DFT results

Formula & Symmetry & System & Theory & Remark & Substitution energy [eV] \\
\hline
tetragonal ordered AlP₀.₅Sb₀.₅ & P4̄m2 & Ge-for-Sb substitution, sublattice concentration 1/8 & r²SCAN+SOC & doubtful: it includes the strain energy of another functional's geometry & 1.0 \\
trigonal MoTiSSe₃ & P3m1 & Sb-for-Se substitution (site 1 of 3), sublattice concentration 1/12 & PET-OMAD-S (machine-learned potential) & doubtful: it includes the strain energy of another functional's geometry & 1.5 \\
tetragonal ordered AlSb₀.₅As₀.₅ & P4̄m2 & Te-for-As substitution, sublattice concentration 1/8 & MS2 & doubtful: it includes the strain energy of another functional's geometry & 1.2 \\
GeSiC2 & P-4m2 & Bi substituting for Ge, 1 in 8 & PET-OMat-S (machine-learned potential) & - & 3.7 \\
η2-AlCu & C2/m & Zn substituting for Cu (site 3 of 3), 1 in 15 & DFT (PBE) & doubtful: it includes the strain energy of another functional's geometry & 0.7 \\
monoclinic ordered MgGe₀.₅Si₀.₅N₂ & P2₁ & S-for-N substitution (site 4 of 4), sublattice concentration 1/16 & DFT (PBEsol) & - & 3.2 \\
AlN & Fm-3m & Ga substituting for Al, 1 in 16 & DFT (PBE) & doubtful: it includes the strain energy of another functional's geometry & 2.9 \\
orthorhombic ordered Hf₀.₂₅Zr₀.₂₅Ti₀.₅Se₂ & Pmm2 & Nb-for-Ti substitution (site 1 of 2), sublattice concentration 1/4 & r2SCAN meta-GGA & doubtful: it includes the strain energy of another functional's geometry & 1.5 \\
rhombohedral Al₂Hg₃S₆ & R3 & Mg-for-Al substitution (site 1 of 2), sublattice concentration 1/6 & r2SCAN meta-GGA & - & 0.7 \\
TaNbSSe3 & P3m1 & Sb substituting for Ta, 1 in 4 & PET-OMat-S (machine-learned potential) & doubtful: it includes the strain energy of another functional's geometry & 3.4 \\
WMoSe2Te2 & P3m1 & Bi substituting for Se (next to 3 Mo), 1 in 8 & DFT-LDA & doubtful: it includes the strain energy of another functional's geometry & 1.9 \\
rhombohedral CsGeBr3 & R3m & Al substituting for Ge, 1 in 7 & PBE+D3(BJ) & doubtful: it includes the strain energy of another functional's geometry & -0.5 \\
HfTiCl8 & P2 & Zr substituting for Ti, 1 in 4 & DFT-LDA & doubtful: it includes the strain energy of another functional's geometry & -1.0 \\
Hf2Sn2S3Se5 & Pm & Te substituting for Se (site 2 of 5), 1 in 10 & r²SCAN+D3(BJ) & doubtful & 0.7 \\
trigonal ordered MoSe₀.₅Te₁.₅ & P3m1 & Sb-for-Te substitution (site 6 of 6), sublattice concentration 1/18 & PET-OMat-S (machine-learned potential) & doubtful: it includes the strain energy of another functional's geometry & 0.9 \\
NbMoSe3Te & P3m1 & As substituting for Se (site 1 of 3), 1 in 12 & MACE-MPA-0 (machine-learned potential) & doubtful: it includes the strain energy of another functional's geometry & 1.5 \\
wurtzite indium monophosphide & - & Pb-for-In substitution, sublattice concentration 1/18 & PBE+D3(BJ) & doubtful: it includes the strain energy of another functional's geometry & 1.4 \\
K2NaGaAs2 & C2/c & Pb substituting for Ga, 1 in 4 & DFT-LDA & doubtful: it includes the strain energy of another functional's geometry & 1.2 \\
tetragonal Al₄Ba & I4/mmm & Si-for-Al substitution (5-fold site), biaxial ε∥ = +1.5% on (001), doping level 1/20 & DFT-LDA & - & -0.1 \\
orthorhombic Na₄SeSO₈ & F222 & N-for-O substitution (4-fold site), sublattice concentration 1/16 & r2SCAN meta-GGA & - & 4.8 \\
tetragonal ordered W₀.₅Mo₀.₅Ge₀.₅Si₁.₅ & P4mm & Al-for-Ge substitution, sublattice concentration 1/4 & PET-OMAD-S (machine-learned potential) & - & -0.4 \\
orthorhombic ordered Cd₀.₂₅Hg₀.₇₅Te & Pmm2 & Ga-for-Hg substitution (site 1 of 4), sublattice concentration 1/12 & DFT (PBEsol) & doubtful & 0.1 \\
trigonal ordered In₀.₅Ga₀.₅P & P3m1 & Pb-for-In substitution (site 1 of 2), sublattice concentration 1/8 & DFT (PBE) & doubtful: it includes the strain energy of another functional's geometry & 1.4 \\
hexagonal ordered Ta₀.₅Nb₀.₅C & P6̄m2 & W-for-Nb substitution, sublattice concentration 1/8 & DFT (PBE) & - & 1.2 \\
rhombohedral Li₆SbBi & R3̄m & Te-for-Bi substitution, -0.5% biaxial strain in the (0001) plane (cubic {111}), 1 in 4 substituted & SevenNet-0 (machine-learned potential) & - & -1.1 \\
monoclinic Ge₃C & Cm & Sb-for-Ge substitution (site 1 of 12), sublattice concentration 1/36 & r2SCAN meta-GGA & - & 0.8 \\
trigonal Cs3Sb2Br9 & P-3m1 & Ge substituting for Sb, 1 in 4 & r2SCAN meta-GGA & - & 0.7 \\
hexagonal InTiZrN & P6̄m2 & Cd-for-In substitution (next to 6 In and 6 Ti), sublattice concentration 1/8 & DFT (PBE) & - & 0.2 \\
rhombohedral TaSiC₂ & R3m & B-for-Si substitution, sublattice concentration 1/7 & DFT (PBE) & doubtful & 1.7 \\
cubic PdSe₂ (palladium diselenide) & Pa3̄ & I-for-Se substitution, sublattice concentration 1/16 & DFT-LDA & doubtful: it includes the strain energy of another functional's geometry & 0.3 \\
Pd3Li & Pm-3m & As substituting for Li, 1 in 8 & PET-OMat-S (machine-learned potential) & - & 0.1 \\
Heusler AlRu₂Ti & - & Si-for-Al substitution, sublattice concentration 1/8 & DFT-LDA & - & -0.7 \\